First-principles data

formula; symmetry; system; theory; remark; result
monoclinic CuNCO; Cm, no. 8; ε_[010] = +1.2%, uniaxial; r2SCAN+rVV10; doubtful; hole mass (harmonic mean over directions) 3.677 m_e
MoPd3Rh5; Imm2; -; r2SCAN+rVV10; -; density of states within about 0.2 eV of the Fermi level 0.959 states/eV per atom
trigonal indium nickel gallium fluoride (InNiGaF6); P312, no. 149; -; PET-OMat-S (machine-learned potential); -; volume 16.4 Å³ per atom
orthorhombic Ti3HfNb2GeSi2; Amm2, no. 38; -; DFT-LDA; doubtful: it includes the strain energy of another functional's geometry; formation energy -0.72 eV per atom
HfGeN2O; Cc; -1.5% biaxial strain in the (001) plane, other dimensions held; mBJ; -; mean electron effective mass 2.09 electron masses
hexagonal vanadium indium oxide (VInO3); P6_3/mmc, no. 194; -; DFT-LDA; -; calculated band gap 0.00 eV
HfSnSi2O8; I-4m2; -; LAK; -; volume 10.7 Å³ per atom
rhombohedral cobalt metastannate (CoSnO3); R-3, no. 148; -; r2SCAN meta-GGA; -; net magnetic moment 0.60 μB per atom